Pb2PdBr6 [P21/c] was studied in r²SCAN+rVV10, where its distance to the next valence band equals 0.14 eV.
LuWO₄ [P2/c, no. 13] was studied in r²SCAN+U, where its mean Bader basin volume (Lu) equals 11.3 Å³, its mean Bader basin volume (W) equals 10.3 Å³ and its mean Bader basin volume (O) equals 12.3 Å³.
Within r2SCAN meta-GGA, NbSi [P2₁3, no. 198] (remark: metallic, and in good metals electrons carry most of the heat) is found to have an electronic thermal conductivity by Wiedemann Franz at 300 K of 22 W/(m K), a bulk over shear modulus of 2.17, a longitudinal sound speed of 6.85 km/s, a transverse sound speed of 3.66 km/s, a mean sound speed of 4.09 km/s, a Debye temperature of 483 K and a minimum lattice thermal conductivity of 1.2 W/(m K).
Within r2SCAN meta-GGA, Nb₃FeB₇ [Cmcm, no. 63] is found to have a permittivity at 633 nm (ε1) of -7.5 and a permittivity at 633 nm (ε2) of 25.
Within r2SCAN meta-GGA, BaGeF [R-3m] is found to have a mean Bader charge (Ba) of 1.49 e, a mean Bader charge (Ge) of -0.62 e and a mean Bader charge (F) of -0.87 e.
Within r2SCAN meta-GGA, TiCo₄Si₂ [P4₂/mnm, no. 136] is found to have a formation energy of -0.38 eV/atom.
Mg2TiRh4Sn [P4/mmm] was studied in r2SCAN meta-GGA, where its reflectance (450 nm) equals 51 %, its reflectance (550 nm) equals 54 %, its reflectance (633 nm) equals 50 % and its reflectance (650 nm) equals 50 %.
CsCoRhF6 [Imma] was studied in r²SCAN+U, where its formation energy equals -2.35 eV/atom.
Within r²SCAN+U, RbCoSbF₆ [P3, no. 143] is found to have a field gradient Vzz (Rb) of -3.11 ×10²¹ V/m², a field gradient's asymmetry (Rb) of 0.00, a quadrupole coupling size (Rb) of 10.0 MHz, a highest NQR line (Rb) of 5.01 MHz, a field gradient Vzz (Co) of 9.18 ×10²¹ V/m² and a field gradient's asymmetry (Co) of 0.00.
RbP3O8 [P-3] was studied in r2SCAN meta-GGA, where its mean Bader charge (Rb) equals 0.91 e, its mean Bader charge (P) equals 3.89 e and its mean Bader charge (O) equals -1.57 e.
Within r²SCAN+rVV10, K2Tl2Se2S [C2/m] is found to have a field gradient Vzz (Se) of -7.11 ×10²¹ V/m², a field gradient's asymmetry (Se) of 0.43, a field gradient Vzz (S) of 24.8 ×10²¹ V/m², a field gradient's asymmetry (S) of 0.03, a quadrupole coupling size (S) of 41.6 MHz and a highest NQR line (S) of 20.8 MHz.
(NH₄)₂Zn₂P₆O₁₈·8H₂O [P1̄, no. 2] was studied in HSE06 hybrid DFT, where its theoretical band gap equals 6.99 eV.
Within r2SCAN meta-GGA, LaCu₃Si [Cmcm, no. 63] is found to have a wavelength (dip in reflectance) of 470 nm and a reflectance (dip in reflectance) of 41 %.
NiSeS [P2₁3, no. 198] was studied in r2SCAN meta-GGA, where its formation energy equals -0.36 eV/atom.
Within HSE06 hybrid DFT, Ba₂EuV₂O₈ [R3̄m, no. 166] is found to have a theoretical band gap of 1.92 eV.
Within r2SCAN meta-GGA, Tc₂N [P6₃/mmc, no. 194] is found to have a nearest neighbours (Tc–N) of 2.14 Å.
TaCuSi2 [P4/nmm] was studied in r2SCAN meta-GGA, where its permittivity at 633 nm (ε1) equals 17 and its permittivity at 633 nm (ε2) equals 30.
Ac₂TiP₂N₆ [R3̄m, no. 166] was studied in r2SCAN meta-GGA, where its nearest neighbours (P–N) equals 1.62 Å, its nearest neighbours (Ti–N) equals 2.06 Å and its nearest neighbours (Ac–N) equals 2.82 Å.
CdAu₂O₄ [I4₁/a, no. 88] was studied in r2SCAN meta-GGA, where its nearest neighbours (Au–O) equals 2.01 Å and its nearest neighbours (Cd–O) equals 2.38 Å.
BaMg5Si3 [Cmcm] was studied in r2SCAN meta-GGA, where its bulk modulus equals 50 GPa.
Y₄RuPd₂ [R3̄m, no. 166] was studied in r2SCAN meta-GGA, where its bulk modulus equals 79 GPa.
Within r²SCAN + spin-orbit coupling, TlNpTiO₆ [P312, no. 149] is found to have a r2SCAN gap with the coupling of 0.72 eV.
C₃₂H₂₆F₁₀N₂O₄ [P1̄, no. 2] was studied in r²SCAN+rVV10, where its electron mass (at 16° from [1−10]) equals 50 m_e.
Within HSE06 hybrid DFT, C2H6N8O3Pb [P21/c] is found to have a theoretical least direct gap of 5.32 eV, a theoretical band gap with spin-orbit coupling of 5.10 eV and a theoretical least direct gap with spin-orbit coupling of 5.14 eV.
Within r²SCAN+rVV10, FrBaAsSe₄ [P2₁/m, no. 11] is found to have a field gradient Vzz (Fr) of -15.7 ×10²¹ V/m², a field gradient's asymmetry (Fr) of 0.56, a field gradient Vzz (Ba) of -6.85 ×10²¹ V/m², a field gradient's asymmetry (Ba) of 0.28, a quadrupole coupling size (Ba) of 39.1 MHz and a highest NQR line (Ba) of 19.8 MHz.
Within r2SCAN meta-GGA, BaHf₂CuAs₄ [Cmcm, no. 63] is found to have an interband ε2 (3 eV) of 11 and an interband ε2 (5 eV) of 8.6.
SmDy₂YN₄ [P2/m, no. 10] was studied in r2SCAN meta-GGA, where its electron mass (along b) equals 0.18 m_e and its electron mass (across that direction) equals 0.19 m_e.
Heusler TmCu₂In was studied in r2SCAN meta-GGA, where its shear modulus equals 47.2 GPa, its Young's modulus equals 122 GPa, its Poisson ratio equals 0.30, its density equals 9.87 g/cm³, its hydrostatic bulk modulus equals 100 GPa and its universal anisotropy index equals 0.43.
Ca7Tl2PbN2 [Cmmm] was studied in r2SCAN meta-GGA, where its states at Fermi level with spin-orbit coupling equals 0.38 per eV per atom.
Within r2SCAN meta-GGA, La₂FeRhSi₄ [Amm2, no. 38] is found to have a formation energy of -0.78 eV/atom.
Within r2SCAN meta-GGA, Sr₂Pd₃GaAl₄ [P4̄m2, no. 115] is found to have a wavelength (dip in reflectance) of 700 nm and a reflectance (dip in reflectance) of 68 %.
Within r²SCAN+U, Y₂CuO₄ [I4/mmm, no. 139] is found to have an energy above hull of 37 meV/atom and a density of 5.88 g/cm³.